Calculated properties

Formula  Symmetry  Case  Method  Remark  Result
Cu solute at the fcc Al Σ5 (001) twist grain boundary  -  area per solute atom of 0.80 nm²  RPBE  the same calculation in r2SCAN missed its lab check  E_seg at the most favorable segregation site, relative to a substitutional site in bulk Al (negative if bound) -0.22 eV
AlN  -  Cr_Al defect, charge 0, spin 3/2, about Cs symmetry, nucleus: Al with 4 N at 1.88 to 1.89 Å, 3.05 Å from the atom with the most spin  DD-PBE0 on HSE06 geometries  -  ²⁷Al nuclear quadrupole coupling constant (NQCC) 2.11 MHz; net spin within the atom's Voronoi cell 0.003 electrons
MgAl2O4 spinel  Fd-3m  Nb on Al's site  r2SCAN with HSE06 band edges  -  most positive stable charge state 2 e; minimum stable charge state -1 e
α-quartz SiO2(0001) with 9.7 geminal silanols per nm² after 9.7 OH per nm² were exchanged for F  -  one impact of a neutral 25 eV Ar atom, perpendicular incidence, path 1.19 Å from F lying 1.3 Å above the top and 1.39 Å from Si lying at the top itself, slab temperature 0 K, depths referenced to the highest host atom, positive downward  r2SCAN molecular dynamics  one trajectory, not a mean  projectile depth position (t = 1.2 fs) -4.33 Å; projectile depth position (t = 7.1 fs) -3.68 Å; projectile depth position (t = 13.1 fs) -3.03 Å; projectile depth position (t = 19.3 fs) -2.39 Å; projectile depth position (t = 20.7 fs) -2.26 Å; projectile depth position (t = 26.5 fs) -1.77 Å
ZnGaInO4  P2/m  W_In–V_Zn complex, ordered cation arrangement, at the In site with 6 O nearest neighbours, mean distance 2.19 Å, net magnetization 1 μB in charge state +2 and 0 μB in charge state +1  DFT (r2SCAN)  one charge would lose its carrier to a band; such energies were too low in their lab check  E_em for electron capture at q = +2 (vertical, if radiative) 1.62 eV; vertical photoionization energy for hole emission from charge state +2 0.17 eV
hafnon (HfSiO4)  -  Ti_Hf–V_Si complex, charge -3, spin 1/2, about Cs symmetry, nucleus: O with 2 Hf at 2.05 to 2.12 Å and 1 O at 2.21 Å, with the most spin  r2SCAN on HSE06 geometries  in a test radical the isotropic part was over 25% off the all-electron value  ¹⁷O isotropic hyperfine coupling constant -116 MHz; axial component of the ¹⁷O hyperfine tensor, (A∥ − A_iso)/2 -128 MHz
the reaction Si3H8* + Cl* → SiH3SiH2SiH2* + HCl* on Si-terminated NbSi2(10-12) precovered with 9.1 Cl per nm²  -  1.53 nm² cell  optB88-vdW//rev-vdW-DF2  the same calculation in rev-vdW-DF2 missed its lab check on clean surfaces' barriers; the surface itself rearranges; an adsorbed state may be short-lived; it may split as it lands; the layer rearranges into a higher form than its reference, and a lower one may exist; the layer has a lower arrangement that the search missed; the barrier may be too high, as the path starts above the reactants' lowest state; the search may have missed a lower arrangement of the layer; may include a further rebuilding of the surface  activation energy relative to the separately adsorbed reactants 2.64 eV
free-standing (100) slab of polar orthorhombic (Pca21) HfO2 with 6 cation layers  -  polar c direction, nothing adsorbed, each 51 Å² 1×2 cell with 1 O vacancy and 2 Sm in place of Hf, Sm in the second cation plane from the top  PBEsol on r2SCAN+rVV10 geometries  the same calculation in r2SCAN+rVV10 missed its lab check; the doped film is only metastable with the dopants in the middle; includes a rearrangement of a face with the dopants in the middle  segregation energy from the film center, negative if favorable -0.226 eV per Sm
thermal ALD of W on W(110) from WOF4, then AlH3(N(CH3)3)  -  doses: 10 Pa for 2 s then 100 Pa for 10 s, with 5 s purges  a mean-field microkinetic model on r2SCAN+rVV10//rev-vdW-DF2 (worse than guessing on published processes)  this model missed its lab check; saturation is unsure, as dense layers rebuild the surface; no growth of W, with solid Al2O3 favoured; that may be false, as this functional puts deposition too far uphill; the co-reactant alone keeps depositing its own metal; the outcome rests on a by-product's vapour pressure, which is very unsure  net W gain per ALD cycle at a substrate temperature of 200 °C 0.00 atoms/nm²
MoP  P-6m2  Rh migration by the vacancy mechanism, on Mo's site, paired with a vacancy of Mo  RPBE on r2SCAN geometries  not checked against measurements  E_b(solute–vacancy), with E_b > 0 for attraction 0.24 eV
h-BN  P63/mmc  B_N–Si_B complex, at the measured lattice, charge 0, spin 1/2, about Cs symmetry, nucleus: N with 3 B at 1.45 to 1.46 Å, 3.18 Å from the atom with the most spin  hybrid DFT (HSE06)  -  ¹⁴N principal hyperfine coupling constant (smallest in magnitude) 1.94 MHz; ¹⁴N HFC principal value A_ii (second largest in magnitude) 2.02 MHz; ¹⁴N hyperfine A-tensor eigenvalue with the largest absolute value 4.83 MHz; part of the ¹⁴N hyperfine constant a_iso due to core-electron spin polarization -0.82 MHz
hydroxyl-terminated bixbyite In2O3(111) with 3.4 bridging OH groups per square nanometer  -  band of the antisymmetric Hf-Cl stretch of Cl bonded to Hf (mixed with the antisymmetric In-O stretch of OH bonded to three In; the lower in wavenumber of 2 such; one mode per cell) at the reacting site after the step O-H* + HfCl4 → O-HfCl3* + HCl, simulation cell of 1.8 nm²  r2SCAN+rVV10  the product may have lower forms; less sure, as it couples to atoms that were held  relative contribution of the named vibration to the band 60 %
Si(100)-(2×1), with one Cl on each dimer atom  -  recoil ejection of Si from the surface, kick along the outward normal to the Si atom, which has 4 Si-Si bonds to the surface and lies 3.15 Å below the highest atom, 1.18 nm² cell at 0 K, one trajectory after a recoil of 13.44 eV  r2SCAN molecular dynamics  -  rise in potential energy 59.55 fs into the simulation 8.75 eV; rise in potential energy 75.25 fs into the simulation 9.85 eV; rise in potential energy 93.17 fs into the simulation 10.80 eV; rise in potential energy 114.98 fs into the simulation 9.88 eV; rise in potential energy 142.18 fs into the simulation 10.30 eV; rise in potential energy 170.3 fs into the simulation 11.33 eV
clean c(4×4)β surface of AlAs(001)  -  reaction Al(CH3)3(g) → Al(CH3)2* + CH3* (dissociative adsorption) at the two atoms of one dimer (bare As and bare As), middle dimer in the block, 1.28 nm² in-plane cell  r2SCAN+rVV10  -  length of the newly formed Al–As bond in the product 2.52 Å; length of the newly formed C–As bond in the product 1.96 Å
zinc-blende BAs  -  Au_B defect  hybrid DFT (HSE06)  a charge may not be stable  minimum stable charge state -2 e
indium zinc oxide (amorphous, 1 In per 5 Zn)  -  Zn atom (bonded to 4 O; 3.53 Å from the defect) at an O vacancy holding two H (charge 0; as two H on metals; the missing O was bonded to 2 In and 2 Zn; nearest metals Zn at 2.1 Å, Zn at 2.1 Å, In at 2.2 Å, In at 2.8 Å and Zn at 3.2 Å)  LAK on r2SCAN geometries  such values missed their lab check; a learned potential made the glass  ⁶⁷Zn C_Q 8.5 MHz
ZrB2  P6/mmm  Pt diffusing by the vacancy mechanism, substitutional on the Zr site, paired with V_Zr  RPBE on r2SCAN geometries  not checked against measurements; an upper bound; activation energies built on it missed their lab check  barrier to migration parallel to the (001) plane 4.39 eV; energy of the highest solute–vacancy exchange transition state above the lowest-energy solute–vacancy pair 1.11 eV
ordered Ga0.75Al0.25P  P-43m  Ag_Al defect, atomically ordered alloy  r2SCAN with HSE06 band edges + a polaron self-interaction correction  may be too deep; less sure for a partly filled d or f shell; a charge may not be stable  trap level E_t − E_v (-1/-2) 1.05 eV; trap depth E_c − E_t (-1/-2) 1.23 eV
[Si(C2O4)3]²⁻(aq)  -  octahedral, singlet, ligand bound by 6 carboxyl O; ligand, in any protonation state: oxalate  B3LYP-D4/C-PCM with 12 explicit outer waters  -  average Si–O(carboxyl) bond length 1.784 Å; number of H-bonds donated to outer-shell waters 0.00; number of solute–outer water hydrogen bonds with the solute as acceptor 7
monoclinic ZrO2  -  N_O–Ti_Zr complex, charge +2, spin 1/2, on the O site with 3 Zr at a mean 2.09 Å, about C1 symmetry, nucleus: O with 1 Ti at 1.94 Å and 2 Zr at 2.14 to 2.23 Å, 2.47 Å from the atom with the most spin  DD-PBE0 on HSE06 geometries  -  ¹⁷O isotropic hyperfine coupling constant -11.5 MHz; axial component of the ¹⁷O hyperfine tensor, (A∥ − A_iso)/2 -9.06 MHz; C_Q(¹⁷O) -1.77 MHz; net spin within the atom's Voronoi cell 0.056 electrons
GaAs  F-43m  cleavage on the (111) plane, cut between atomic planes 2.46 Å apart, with Ga outermost on one side and As on the other  r2SCAN+rVV10 on r2SCAN geometries  not checked against measurements  σ_max of the rigid traction–separation curve (estimated at the r²SCAN peak position) 17.7 GPa
fluorinated monoclinic HfO2(001), with 7.6 bridging F per nm², then modified (added HF: 0.9 per nm²)  -  recoil ejection of OH from the surface, 7.634 eV center-of-mass recoil of OH along the outward normal, with its O atom 0.96 Å below the highest atom and 2 O-Hf bonds to the substrate, cell area 1.06 nm², T = 0 K, one trajectory  r2SCAN molecular dynamics  -  out-of-plane translational kinetic energy of the OH group at time 5.96 fs 6.20 eV; out-of-plane translational kinetic energy of the OH group at time 12.97 fs 3.81 eV; out-of-plane translational kinetic energy of the OH group at time 21.56 fs 2.13 eV; out-of-plane translational kinetic energy of the OH group at time 33.56 fs 1.25 eV; out-of-plane translational kinetic energy of the OH group at time 46.82 fs 0.91 eV; out-of-plane translational kinetic energy of the OH group at time 63.74 fs 0.66 eV
amorphous In-Zn oxide (In:Zn = 5:1)  -  O atom (bonded to 2 In and 1 Zn; to 3 In and 1 Zn without the defect; 3.21 Å from the defect) at an O vacancy with one H 2.8 Å away (charge -1; as H on metal; the missing O was bonded to 2 In and 1 Zn; the metals nearest to the vacant site are In at 1.8 Å, Zn at 1.9 Å, In at 2.5 Å, Zn at 2.7 Å and In at 3.6 Å)  DFT (r2SCAN)  not checked against measurements; a learned potential made the glass; it may ionize in a larger cell; metals trap two of the electrons, and in HSE06 such forms are almost never as stable as charge +1; without the cell's charged background, about 0.2 eV higher per unit of positive charge; with the core hole its sign may differ  initial-state O 1s core-level binding energy shift relative to the O average in the defect-free film -0.41 eV; defect-induced initial-state shift in the O 1s binding energy of the same atom -0.23 eV
bixbyite Y2O3  -  Si_Y–Si_Y complex, charge +1, spin 1/2, on the Y site with 6 O at a mean 2.28 Å and the Y site with 6 O at a mean 2.28 Å, about C1 symmetry, nucleus: O with 4 Y at 2.24 to 2.29 Å, 4.23 Å from the atom with the most spin  r2SCAN on HSE06 geometries  this charge is never the stable one; in a test radical the isotropic part was over 25% off the all-electron value  ¹⁷O isotropic hyperfine coupling constant -17.2 MHz; axial component of the ¹⁷O hyperfine tensor, (A∥ − A_iso)/2 -3.49 MHz
zinc-blende InP  F-43m  Sn on In's site next to a vacancy of P, charge +1, spin 1/2, about Cs symmetry, nucleus: Sn with 3 P at 2.61 Å, part of the defect, 3.85 Å from the atom with the most spin  DD-PBE0 on HSE06 geometries  this charge is never the stable one  net spin within the atom's Voronoi cell 0.106 electrons
mixed adlayer of H2S, SH and H on sphalerite-structure ZnS(110), formed by adsorbing one molecule per top-layer Zn and dissociating a third of the molecules  -  band of the S-H stretch of weakly hydrogen-bonded SH2 bonded to Zn (the 3rd highest in wavenumber of 4 such; one mode per cell), simulation cell of 1.2 nm²  r2SCAN+rVV10  -  average interatomic distance in the bonds that stretch 1.368 Å; Cartesian spring constant between the bonded atoms along the internuclear axis 20.2 eV/Å²; H···S hydrogen-bond length 2.37 Å
gaseous ZrCl3(hfac)  -  name: trichloro(hexafluoroacetylacetonato)zirconium  B2GP-PLYP-D3(BJ)//ωB97X-D3(BJ)  not checked against measurements  vertical IE 10.85 eV; AIE 10.15 eV; vertical electron affinity EA_v 2.28 eV; electron affinity E(optimized neutral) − E(optimized anion) 3.00 eV; vertical electron detachment energy of the anion 3.59 eV
reaction Al(CH3)2Cl* → Al(CH3)Cl* + CH3* on Al/Rh-terminated RhAl(110) precovered with 11.9 F per nm²  -  A = 1.01 nm²  r2SCAN+rVV10//rev-vdW-DF2  the same calculation in rev-vdW-DF2 missed its lab check on clean surfaces' barriers; the surface itself rearranges; the layer rearranges into a higher form than its reference, and a lower one may exist; an adsorbed state may be short-lived; it may split as it lands; the layer has a lower arrangement that the search missed; the saddle has no imaginary mode on a rigid slab; may include a further rebuilding of the surface  forward activation barrier from the adsorbed reactant 0.01 eV
the gas-phase protolysis Ru(dmpd)2 + N2H4 → Ru(NH2NH)(dmpd) + Hdmpd  -  Hdmpd: 2,4-dimethyl-1,3-pentadiene, dmpd: 2,4-dimethylpentadienyl  r2SCAN-D4//ωB97X-D3(BJ)  the same calculation in ωB97M-V missed its lab check on activation energies; the saddle lies below the separated products  enthalpy of the singlet transition state relative to the separated reactants at 298 K 23.2 kJ/mol
gaseous Hf(C7H13N2)2(NEt2)2 (C7H13N2 has SMILES CN=C(C)C=C(C)[N-]C)  -  from the crystalline phase in P21/c with Z_prim = 4, hypothetical structure borrowing the Zr analogue's packing  rev-vdW-DF2  -  permanent electric dipole moment (μ) 2.27 D; mean Hf–N bond distance 2.201 Å
surface reaction N2O_ads → NO_ads + N_ads on Ir(111) with 7.8 × 10¹⁴ cm⁻² of preadsorbed Cl  -  A = 1.03 nm²  rev-vdW-DF2  this method missed its lab check on clean surfaces' barriers; the search may have missed a lower arrangement of the layer; an earlier saddle may be higher  forward activation barrier from the adsorbed reactant 0.98 eV; energy of the activated complex relative to the reactant in the gas phase 0.81 eV
H* on Ru(10-15) with 17.7 pre-adsorbed Si* per nm²  -  A = 1.35 nm²  r2SCAN+rVV10//rev-vdW-DF2  the same calculation in rev-vdW-DF2 missed its lab check on clean surfaces; the surface itself rearranges; the layer rearranges into a lower form than its reference; the layer is metastable  formation energy relative to H2(g) -0.77 eV; shift in adsorption energy vs. the clean surface (positive if weaker) -0.02 eV